{"compound": "pyrochlore Gd2Sn2O7", "system": "Cl(O) (next to 4 Gd), site fraction 1/28", "method": "r²SCAN", "remark": "doubtful", "net spin moment of the cell [μB]": 55.78, "largest spin moment on one atom [μB]": 6.900}